Calculated properties

| Crystal | Space group | Theory | Computed excess of the least direct gap over the band gap in LAK [eV] |
|---|---|---|---|
| trigonal SnGa₃Ba₂H₃ | P3m1, no. 156 | LAK | 0.00 |
| trigonal Sc₂O₂S | P3̄m1, no. 164 | LAK | 0.92 |
| hexagonal BiNa₃ | P6₃/mmc, no. 194 | LAK | 0.00 |